Fe2Ni3 in C2/m by PBE => volume 11 Å³ per atom
IrCu2Al3 in C2/m by LDA => DOS near EF (about ±0.4 eV) 0.249 states/eV per atom